DFT (r2SCAN) predicts that CsCl-type ruthenium monosilicide has an atomic volume of 12.4 Å3/atom. DFT (LDA) predicts that ordered PtIn₁.₅Ga₀.₅ in Pn3̄m, No. 224 (remark: doubtful) has an average DOS within approximately ±0.4 eV of the Fermi level of 0.372 states/eV per atom. DFT (PBEsol) gives Ba2Mg2BiSbH2 in P21/m (2 + 2 superlattice) a ΔEf of -0.71 eV atom⁻¹. rVV10 predicts that VHfTe₄ in P3̄m1, No. 164 (2 + 2 superlattice) has an average DOS within approximately ±0.4 eV of the Fermi level of 0.615 states/eV per atom, a spin polarisation near the Fermi level of 56.53 %, an arithmetic mean of the Voigt and Reuss shear moduli of 15.22 GPa, an E_VRH of 39.66 GPa, a single-crystal elastic constant C11 of 61.40 GPa and a single-crystal elastic constant C12 of 32.37 GPa. hybrid DFT (HSE06) predicts that PtCoMg₄Ba₂ in C2/m, No. 12 (2 + 2 superlattice) has an average DOS within approximately ±0.4 eV of the Fermi level of 0.472 states/eV per atom, a spin polarisation near the Fermi level of 0.39 % and a largest local spin magnetic moment μ_spin of 1.929 Bohr magnetons. GFN1-xTB (tight binding) gives wurtzite GeC in P63mc an atomic volume of 12.4 Å3/atom. RPA@r2SCAN gives PtRuV₂ in Pmmm, No. 47 (1 + 1 superlattice) a ΔEf of -0.39 eV atom⁻¹. hybrid DFT (HSE06) gives an ultrathin sheet of Ga₂Mn₂Se₅ (two layers, parallel, Se over a deeper Se) an ionization potential of 4.53 eV.